tetragonal TiNbRu$_2$ (space group No. 123) by DFT-HSE06 → elastic constant C13 175.3 GPa, elastic constant C33 418.2 GPa, elastic constant C44 102.0 GPa, Poisson's ratio (Hill average) 0.313, longitudinal speed of sound in a polycrystal 6.466 km/s, transverse speed of sound in a polycrystal 3.372 km/s
tetragonal Ta$_4$Nb$_2$MoW$_5$ (space group No. 107) by DFT-PBEsol → formation energy -0.1 eV per atom
orthorhombic Li$_2$Ga (space group No. 63), uniaxial ε_[010] = +2%, ε$_⊥$ = 0 by DFT-r2SCAN → lowest optical phonon at the zone centre (negative if imaginary) 75.18 cm⁻¹
rhombohedral Cd$_4$HgTe$_5$ (space group No. 160) by Stillinger-Weber (force field) → shear modulus (Hill average) 18.73 GPa, Young's modulus (Hill average) 49.00 GPa, elastic constant C11 69.74 GPa, elastic constant C12 30.23 GPa, elastic constant C13 27.73 GPa, elastic constant C33 72.13 GPa
monoclinic Li$_2$Mg$_2$AlGaO$_6$ (space group No. 5) by MACE-MPA-0 (machine-learned potential) → lowest optical phonon at the zone centre (negative if imaginary) 179.2 cm⁻¹
orthorhombic MgTaPt$_2$ (space group No. 25) by r²SCAN-L → formation energy -0.7 eV per atom
tetragonal Ba$_4$MgSn (space group No. 123) by SevenNet-0 (machine-learned potential) → elastic constant C44 5.37 GPa, Poisson's ratio (Hill average) 0.328
monoclinic Li$_2$YInSeS$_3$ (space group No. 6) by PET-OMat-S+D3(BJ) (machine-learned potential) (remark: without LO-TO splitting) → highest zone-center phonon frequency 319 cm⁻¹
K2VCl3F (space group Immm) by r²SCAN+D3(BJ)-ATM (remark: not the ground state; doubtful) → mean electron effective mass 0.96 electron masses
FeB-type TiSi (space group No. 62) by DFT-r2SCAN → formation energy -0.8 eV per atom [experiment: formation enthalpy = -39.2 kcal/mol (298 K)]
trigonal ZrW$_2$S$_2$Se$_4$ (space group No. 164) by r²SCAN+rVV10 → volume 21 Å³ per atom
Sn5Pb3Si2 (space group Cm) by DFT (LDA) → density of states within about 0.2 eV of the Fermi level 0.149 states/eV per atom
rhombohedral BaPbS$_2$ (space group No. 166) by DFT-PBEsol → volume 29 Å³ per atom
SnSi5C6 (space group P3m1) by DFT-r2SCAN → formation energy -0.1 eV per atom
tetragonal zircon BiVO4 (space group I41/amd), +1.5% uniaxial strain along [001] by DFT-r2SCAN → mean transverse strain -0.521 %
TiTe (space group I41md) by rev-vdW-DF2 (remark: without LO-TO splitting) → highest zone-center phonon frequency 252 cm⁻¹